r²SCAN run on Na6 Nb3 O24 Sc1 Si6 in P1, triclinic finished: density = 3.28 g/cm³, energy above competing phases = 35 meV/atom, cohesive energy = 6.00 eV/atom
r²SCAN run on titanium vanadium carbide (TiV5C6) in C2/m, monoclinic finished: density = 5.71 g/cm³, energy above competing phases = 60 meV/atom, cohesive energy = 6.75 eV/atom, states at Fermi level = 0.51 per eV per atom